Computed values

Compound	Symmetry	System	Functional	Remark	Result
Ge₂TeSe	Pm, #6	Ge-site Co, Wyckoff position 1b at (0.46, 0.5, 0.47)	r2SCAN+rVV10 with HSE06 band edges	further charges may be stable	unpaired electron count at charge -1 2
CsDyMo2O8	P2/c	(10-1) surface, ending in half a plane of O over O, from the bulk band edges	HSE	4f levels left out	electron affinity χ 3.49 eV
NiMnP2O7	C2	(20-1) surface, ending in O over O, half a plane of NiMnP2O2 and O	r2SCAN+U	-	site-projected magnetic moment of the outermost Ni atoms 1.63 μB; site-projected magnetic moment of the outermost Mn atoms 3.99 μB
HgCdS2	Pmn21	N on S's site, site 2a at 0 0.42 0.12	HSE	-	(3+/2+) charge transition level above the VBM 0.23 eV; (3+/2+) charge transition level below the CBM 1.01 eV